Simulation summary

B for Ge in plane 3 (site 3, with 2 Ge and 2 Si as neighbours) at a contact of amorphous Ti0.50(Si,Ge)0.50 on Si0.5Ge0.5, sample 1 by r²SCAN → excess volume introduced by the dopant -11.8 Å3, post-dopant-removal residual energy 0.00080 eV, abs(ΔV) remaining after removal of the dopant 0.088 Å3